DFT results

When NbCuNa2S4 (space group I-42m) is calculated with PET-OMat-S (machine-learned potential), the bulk modulus B is 38 GPa.